Simulation summary

Within r2SCAN, LiTi₂O₄ spinel (310) is found to have a workfunction of 3.3 eV. Within r2SCAN, the (101) surface of NiCoN [P4/mmm] is found to have a workfunction of 5.3 eV. The (310) facet of nickel gold nitride (Ni₃AuN) [No. 221] was studied in r2SCAN, where its workfunction equals 4.8 eV. Within r2SCAN, the (010) surface of La4NiN2 [Cmcm] is found to have a workfunction of 2.6 eV. The (130) facet of hafnium nickel silicide (Hf₃Ni₂Si₃) [No. 63] (no spin) was studied in r2SCAN, where its workfunction equals 4.3 eV. intermetallic Ni₃Ga₂Al₂ (107) [No. 139] (no spin) was studied in r2SCAN, where its workfunction equals 4.6 eV. The (0001) facet of platinum zirconium nitride (Pt₂Zr₅N₄) [No. 164] was studied in r2SCAN, where its workfunction equals 4.0 eV. The (201) surface of Ir5Si4 [P4/m] was studied in r2SCAN, where its workfunction equals 4.9 eV. The (0001) facet of cobalt germanide (CoGe) [No. 189] (no spin) was studied in r2SCAN, where its workfunction equals 4.9 eV. The (131) surface of SrAl3 [Cmcm] was studied in r2SCAN, where its workfunction equals 3.7 eV. The (0001) facet of zirconium tin carbide (Zr₆Sn₃C₄) [No. 194] was studied in r2SCAN, where its workfunction equals 5.2 eV. NaHf₄GaPb₂N₂ (0001) [No. 194] was studied in r2SCAN, where its workfunction equals 2.8 eV.